{"compound": "NiNbGe2", "space_group": "P4/nmm", "method": "HSE12s", "theoretical band gap [eV]": 0.00}